Task: estimate the r2SCAN+rVV10 result for Ba5AuP in P21/m.
Answer: elastic modulus c44 7.4 GPa, elastic modulus c55 7.0 GPa, elastic modulus c66 2.8 GPa, elastic modulus c15 1.3 GPa, elastic modulus c25 0.0 GPa and elastic modulus c35 -3.4 GPa

Task: estimate the r2SCAN meta-GGA result for the calcium tungsten oxide Ca2WO5 in Pnma, No. 62.
Answer: effective mass of electrons along the crystallographic b axis 0.50 m0, electron effective mass along a 5.9 m0 and electron effective mass me* along the c direction 8.1 m0

Task: estimate the r2SCAN meta-GGA result for the silver rhodium titanium sulfide Ag2Rh2TiS6 in C2/m, No. 12.
Answer: me* 1.00 m0

Q: What does r2SCAN meta-GGA give for Hf2Ta2Ru in I4/mmm?
A: The Re(ε) at 633 nm is 4.0 and the ε″(633 nm) is 20.